{"compound": "hydroxylated α-cristobalite SiO2(101) (single silanols, 4.9 OH/nm²)", "system": "band of the rock of CH3 bonded to N (mixed with the antisymmetric deformation of CH3 bonded to N; the highest in wavenumber of 3 such; 2 modes per cell) at the reacting site after the step O-SiMe3* + ZrCp(NMe2)3 → O-Zr(C5H5)(NMe2)2* + SiMe3(NMe2) (earlier: SiMe3(NMe2) binds at O-H and loses NMe2 as HNMe2), 1.6 nm² cell", "method": "rev-vdW-DF2", "remark": "not checked against measurements; the product may have lower forms", "IR band intensity per simulation cell (electric field along the surface normal) [km/mol]": 2.9}